Calculated properties

Compound; Space group; Functional; Bulk modulus B_0 [GPa]
cubic La3CSb; Pm-3m, cubic; PBEsol; 69
monoclinic Ba4Sr2N3H3; C2/m, monoclinic; r2SCAN; 35
tetragonal Sc3CuAl2; P4/mmm, tetragonal; PBEsol; 86
monoclinic Ti3RhCo4Ir4; P2/m, monoclinic; PBEsol; 278
trigonal RbHgBiBr6; P312, trigonal; MACE-MPA-0+D3(BJ) (machine-learned potential); 14
RbFeO6I; P312; CHGNet 0.3.0+D3(BJ) (machine-learned potential); 45
tetragonal ZrCoBC; P4/nmm, tetragonal; PBEsol; 247
orthorhombic VCr3Rh20; Fmm2, orthorhombic; SevenNet-0 (machine-learned potential); 241
rhombohedral Sc4RhPt2Zn; R-3m, rhombohedral; PET-MAD-S 1.6 (machine-learned potential); 123
tetragonal Co8Au; I4/mmm, tetragonal; MACE-MPA-0 (machine-learned potential); 178
2H-BaNiO3; P63/mmc; LDA+U; 110
monoclinic Sr2Pt2InSn3; Cm, monoclinic; PET-MAD-S 1.6 (machine-learned potential); 56
hexagonal Sr3InO; P63/mmc, hexagonal; MACE-MPA-0 (machine-learned potential); 33
monoclinic InCl3; C2/m, monoclinic; vdW-DF-C09; 19
rhombohedral BaSrTlInI6; R3, rhombohedral; PBEsol; 15
monoclinic Co3Pt2Cu7; P2/m, monoclinic; EAM (force field); 160